germanium dangling bond with two Si back-bonds and one Ge back-bond near the SiO₂/Si₀.₇₅Ge₀.₂₅(001) interface, Si₀.₇₅Ge₀.₂₅ relaxed, 0.9 Å into the Si0.75Ge0.25 from interface 1, total charge 0, reaction: Ge• + HCl → Ge-Cl + H; r²SCAN+rVV10 (remark: one path at one site in one model; the released atom ends up bonded, not free; an end point may not be fully relaxed; the path dips below its start; not checked against measurements); EIS − E(DB⁰) − E(HCl, gas) 0.53 eV
Si dangling bond back-bonded to three C atoms near the Al₂O₃/4H-SiC(0001) interface, 0.8 Å into the 4H-SiC from interface 1, the Si face, (0001), of 4H-SiC against Al2O3, total charge 0, reaction: Si• + HCl → Si-Cl + H; LC-ωPBE (remark: one path at one site in one model; the start was held apart, and is no minimum; not checked against measurements); EIS − E(DB⁰) − E(HCl, gas) 1.18 eV